Computed values

Compound & System & Theory & Remark & Net Mo growth per cycle (400 °C) [atoms/nm²] \\
\hline
Mo(C$_{6}$H$_{6}$)(CO)$_{3}$/CH$_{3}$CH$_{2}$OH thermal ALD process for Mo on Mo(110) & doses: 10 Pa for 2 s then 100 Pa for 10 s, with 5 s purges & a mean-field microkinetic model on RPBE//rev-vdW-DF2 (worse than guessing on published processes) & this model missed its lab check; the model has no sink for the precursor's carbon, so any that stays limits growth; no growth of Mo, with solid C favoured; that may be false, as this functional puts deposition too far uphill; the precursor alone deposits more if its residues can form a compound; not yet steady & 0.034 \\